Simulation summary

Task: estimate the r2SCAN result for Rb2IrH7 (C2/c, no. 15).
Answer: cohesive energy with SOC 2.79 eV per atom

Q: What does r2SCAN+rVV10 give for Ta2OCl8 (C2/m, no. 12)?
A: The cohesive energy with SOC is 4.40 eV per atom.

Q: What does r2SCAN give for K2ZnPt2O6 (C2/m, no. 12)?
A: The cohesive energy with SOC is 4.02 eV per atom.

Q: What does r2SCAN give for K2OsNCl5 (Pnma, no. 62)?
A: The cohesive energy with SOC is 3.52 eV per atom.

Q: What does r2SCAN give for Ta2Si2O8(SO4) (Cc, no. 9)?
A: The cohesive energy with SOC is 6.26 eV per atom.

Task: estimate the r2SCAN result for LaIrF6 (Fm-3m).
Answer: cohesive energy with SOC 4.87 eV per atom

Task: estimate the r2SCAN result for Ca2HfZrO6 (P21/c, no. 14).
Answer: cohesive energy with SOC 6.91 eV per atom

Task: estimate the r2SCAN result for LiMg2OsH7 (P63/mmc, no. 194).
Answer: cohesive energy with SOC 3.06 eV per atom